Computed values

Within r²SCAN+rVV10, a Si dangling bond (backed by two O and one Si) near the interface of SiO2 on Si(110) (1.4 Å into the amorphous SiO2 from interface 1, total charge 0, reaction: Si-F + H2O → Si-OH + HF) (remark: one path at one site in one model; not checked against measurements) is found to have an energy of the initial state with respect to a lone neutral passivated site and a free H$_{2}$O molecule of -0.61 eV.